DFT results

Task: estimate the HSE06 result for Cs₈Ag₃AuBi₄ (#12) (remark: doubtful: it includes the strain energy of another functional's geometry).
Answer: mixing enthalpy with respect to Cmcm Cs₂AuBi and Cmcm Cs₂AgBi 1.046 meV per atom

Q: What does PBEsol+D3 give for Cs₄AgAuBi₂ (#12)?
A: The mixing enthalpy with respect to Cmcm Cs₂AuBi and Cmcm Cs₂AgBi is 1.534 meV per atom.